Calculated properties

## wurtzite GaN [P63mc, No. 186], Sc_Ga-Fe_Ga complex, charge 0, spin 5/2, about C1 symmetry, nucleus: Ga with 4 N at 1.94 to 1.95 Å, 3.16 Å from the atom with the most spin, mean of 2 alike
PBEsol on HSE06 geometries results
CQ(⁶⁹Ga): 2.81 MHz
∫(ρ↑ − ρ↓) dV over the atom's Voronoi cell: 0.014 electrons

## bulk GaSb (F-43m) in which 3.12% of the antimony sites are occupied by selenium (impurity density 5.5×10²⁰ cm⁻³), neutral dopant repeated periodically, cell clamped at the dopant-free r2SCAN+rVV10 lattice, SO coupling ignored
LAK on r²SCAN geometries results
remark: not checked against measurements; the Fermi level is uncertain; the sampled k-points may miss some valleys
EF relative to the CB edge: 0.402 eV